Computed values

manganese vanadium oxide (MnVO4) in Cmmm, #65 by r²SCAN => net magnetic moment 0.7 μB per atom
iron niobium oxide (FeNbO4) in I41md, #109 by r2SCAN+rVV10 => net magnetic moment 0.0 μB per atom
scandium iridium silicide (ScIr2Si2) in P21/c, #14 by r²SCAN => net magnetic moment 0.0 μB per atom
cesium vanadium arsenide (Cs5V2As4) in I222, #23 by r2SCAN+rVV10 (remark: the magnetic order is undecided) => net magnetic moment 0.3 μB per atom